compound, case, theory, remark, number of broken back bonds in the cell
restructured surface of fluorine-containing amorphous Al2O3 following uptake of 7.2 HF per nm², 1.11 nm² cell, r2SCAN+rVV10, "a rebuilt layer, which a real surface needn't reach; one patch of a glass that a learned potential made", 11
"initially bare GaN(10-10) after substitution of 3.0 N per nm², each by 3 Br", 0.99 nm² cell, r2SCAN+rVV10, "a rebuilt layer, which a real surface needn't reach", 2
clean (100) surface of cubic TaN after uptake of 15.6 H atoms/nm², 0.77 nm² cell, r2SCAN+rVV10, "a rebuilt layer, which a real surface needn't reach; r2SCAN+rVV10's magnetism here may be an artefact; the slab may be too thin; the starting surface has a lower form", 17
"initially bare Al(100), after adsorbing 3.1 I per nm²", 1.27 nm² cell, r2SCAN+rVV10, "a rebuilt layer, which a real surface needn't reach", 13